transition-state theory on HSE06-D3(BJ)//r²SCAN+rVV10 run on methylated amorphous SiO2 with 2.8 Si-CH3/nm² and 1.4 OH/nm² (model of SiOCH), reaction O-[C3H9Si]* + Ru(EtCp)2 → O-Ru(EtCp)* + [C3H9Si]EtCp (Ru(EtCp)2 = bis(ethylcyclopentadienyl)ruthenium) at a full inhibitor layer of (diethylamino)trimethylsilane (bound by SiMe3(NEt2) + H* → SiC3H9* + C4H11N; 0.7 per nm²), surface cell area 1.45 nm², p = 10 Pa (remark: not checked against measurements; from a constrained structure, not a true saddle; one patch of a glass that a learned potential made; the final products' energy is unknown; the slab may have a lower form; with estimated vibrations) finished: lg(r_net / s⁻¹) per site, competing pathways excluded, T = 150 °C = -46.9, lg(r_net / s⁻¹) per site, competing pathways excluded, T = 250 °C = -38.2, lg(r_net / s⁻¹) per site, competing pathways excluded, T = 350 °C = -32.2
rev-vdW-DF2 run on reaction Pt(MeCp)(CH3)2* → Pt(CH3)2* + (MeCp)* on Si-terminated PtSi(011) (axes b < a < c) (remark: the barrier may be far too high, as the path may not begin at the reactant's lowest pose) finished: d_TS(Pt-C), breaking bond = 2.60 Å, magnitude of the TS imaginary frequency with the slab atoms held fixed = 79 cm⁻¹, total net Bader charge of the adsorbed species in the TS geometry = -1.31 e, zero-point energy correction to the forward activation energy = -0.04 eV
HSE06 on r²SCAN geometries run on amorphous multicomponent oxide with In, Ga and Zn cations in a mole ratio of 4:1:1, In atom (bonded to 6 O at 2.09 to 2.27 Å), defect-free, melt-quenched sample 3 (remark: such values missed their lab check, which had only other elements; a learned potential made the glass) finished: ¹¹⁵In C_Q = 185 MHz
r²SCAN-D4//ωB97X-D3(BJ) run on the gas-phase dissociative electron attachment e⁻ + WCl5(OiPr) → WCl4(OiPr)⁻ + Cl (remark: not checked against measurements) finished: 0 K thermochemical threshold energy = 0.10 eV
r²SCAN with spin–orbit coupling + Boltzmann transport with a constant mean free path run on Y5Ge4 (yttrium germanide) (#64), r2SCAN-optimized geometry with lattice parameters b < c < a (remark: the same calculation in r2SCAN missed its lab check; so anisotropic that a polycrystal's value can lie far from the mean) finished: Hall carrier concentration n_H at 295 K (from the magnitude of the mean R_H) = 0.925 ×10²² cm⁻³, Hall mobility at 295 K divided by the mean free path in nm = 1.88 cm2/V·s
HSE06+rVV10 on r²SCAN+rVV10 geometries run on single Na atom on freestanding monolayer 1H-MoS2 with one Mo and its six coordinating S atoms removed (remark: the same calculation in r2SCAN+rVV10 missed its lab check; the empty opening is metastable) finished: maximum binding energy over all sites, relative to the free atom (positive = bound) = 3.11 eV, energy at the top of the pass-through barrier, relative to the atom far from the sheet = -2.75 eV, ΔE_min (ref. adatom on pristine sheet) = -1.64 eV, energy at the through-sheet saddle point with respect to an adatom on the defect-free sheet = -1.29 eV
HSE06 run on 4H-SiC, interstitial Mo atom (Mo_i), minimum-energy configuration at every charge state (remark: the spin is unsure; not checked against measurements) finished: lowest principal value of the force dipole tensor at defect charge q = +2, Fermi level at the top of the valence band (positive when it dilates the crystal) = 8.3 eV, middle eigenvalue of the elastic dipole tensor, charge state +2, E_F at the valence band maximum (positive for lattice expansion) = 24.8 eV, maximum principal elastic dipole, charge +2, E_F − E_VBM = 0 (positive for expansion) = 29.2 eV
HSE06 (relaxed in HSE06) + transition-state theory with r²SCAN prefactors run on H at an interstitial site in amorphous In-Ga-Zn oxide (In:Ga:Zn = 3:1:1 at. ratio), sample-averaged (remark: a learned potential made the glass; the activation energy is too high, to judge by measurements) finished: trap-limited defect diffusivity at 100 °C as log10(D in cm²/s), E_F at the CBM, trapping in charge state -1 = -18.5, trap-limited defect diffusivity at 200 °C as log10(D in cm²/s), E_F at the CBM, trapping in charge state -1 = -14.8, trap-limited defect diffusivity at 300 °C as log10(D in cm²/s), E_F at the CBM, trapping in charge state -1 = -12.4, trap-limited defect diffusivity at 400 °C as log10(D in cm²/s), E_F at the CBM, trapping in charge state -1 = -10.8